Computed values

r²SCAN run on ZrCoRh2 in Cmcm finished: shear modulus = 51 GPa, elastic modulus (E) = 141 GPa
r2SCAN+U run on Cu2FeRh3O7 in P-1 finished: shear modulus = 46 GPa, elastic modulus (E) = 122 GPa